First-principles data

Within DFT-r2SCAN, La on Hf's site near the interface of monoclinic HfO2(001) on amorphous SiO2 (0.9 Å into the monoclinic HfO2 from interface 2, at a site bonded to 7 O) (remark: one site in one model; involves a charge at which the stack's own anions bond to each other; the same calculation in HSE06 missed its lab check) is found to have an ε(+1/-1) − E_VBM (monoclinic HfO2) of 0.69 eV.